Simulation summary

LaYRu2Zn intermetallic (space group Imm2, orthorhombic), neutral Ru-on-La antisite (RuLa), 30-atom supercell by optB88-vdW => density of states N(E) averaged over approximately EF ± 0.4 eV 0.770 states/eV per atom
tin telluride (Sn2Te3) (space group R-3m, rhombohedral), neutral B interstitial defect (B_i), Sn-rich limit, 35-atom supercell by BEEF-vdW (remark: doubtful: it includes the strain energy of another functional's geometry) => E_f 1.4 eV
(100)-oriented Cs2ReFBr5 surface (space group I4mm, tetragonal), t_film = 7.5 Å by DFT (PBEsol) (remark: not the ground state) => largest local spin magnetic moment μ_spin 1.515 μ_B
WIrRh2 intermetallic (space group Amm2, orthorhombic), W-site Nb (NbW) (site 2 of 2), on 1 of 8 sublattice sites by SCAN+rVV10 (remark: doubtful: it includes the strain energy of another functional's geometry) => substitutional energy -1.4 eV
Au3In intermetallic (space group Pm-3m, cubic) by r²SCAN+SOC (remark: doubtful) => density of states N(E) averaged over approximately EF ± 0.4 eV 0.339 states/eV per atom
Pt3Ni5 intermetallic (space group C2/m, monoclinic), Pt-site Pd (PdPt) (site 2 of 2), on 1 of 9 sublattice sites by hybrid DFT (HSE06) (remark: doubtful: the cells may be in different spin or electronic states, so their differences needn't come from the stated change) => density of states N(E) averaged over approximately EF ± 0.4 eV 0.274 states/eV per atom, spin polarization around the Fermi energy -6.54 %, total magnetization of the cell 16.55 μ_B, largest local spin magnetic moment μ_spin 1.204 μ_B
calcium indium nitride (Ca9In3N2) (space group P-3m1, trigonal) by r²SCAN+rVV10 => density of states N(E) averaged over approximately EF ± 0.4 eV 0.694 states/eV per atom
lanthanum copper tin sulfide (La3CuSnS7) (space group P6_3, hexagonal), S-site As (AsS) (site 3 of 3), on 1 of 28 sublattice sites by DFT (PBEsol) => total magnetization of the cell 1 μ_B, largest local spin magnetic moment μ_spin 0.239 μ_B